{"formula": "HfTi5C5", "sg": "C2/m", "case": "(010)-oriented surface, outermost layer HfTi5C5, subsurface HfTi5C5", "xc": "DFT (r2SCAN)", "outward relaxation of surface Ti atoms relative to the slab center [Å]": -0.10, "outward relaxation of surface Hf atoms relative to the slab center [Å]": -0.02}
{"formula": "IOF3", "sg": "P212121", "case": "(011)-oriented surface, outermost layer F, subsurface F and F", "xc": "r2SCAN+rVV10", "outward relaxation of surface F atoms relative to the slab center [Å]": 0.10}